Calculated properties

r2SCAN+rVV10 gives KIO₂F₂ [#29] a net magnetic moment μ of 0.0 μB per atom.
r2SCAN predicts that Cu₆P₂S [#164] has a net magnetic moment μ of 0.0 μB per atom.
r2SCAN gives YRuSi₃ [#107] a net magnetic moment μ of 0.0 μB per atom.
HSE06 gives Ac4O5Te [P-3m1] a net magnetic moment μ of 0.0 μB per atom.
r2SCAN predicts that HgUO4 [Cmmm] has a net magnetic moment μ of 0.0 μB per atom.
rev-vdW-DF2 predicts that Y₄O₅S [#164] has a net magnetic moment μ of 0.0 μB per atom.
r2SCAN predicts that Cs2TlH2 [R-3m] has a net magnetic moment μ of 0.0 μB per atom.
r2SCAN+rVV10 predicts that Zr2As3Se [P4mm] has a net magnetic moment μ of 0.0 μB per atom.